Calculated properties

With r²SCAN, we obtain for Ca4MgNb3N8 (R-3m) a spectral width of the hyperbolic regime of 0.00 eV and a mean imaginary part of the interband dielectric function from 800 to 2500 nm of 1.2.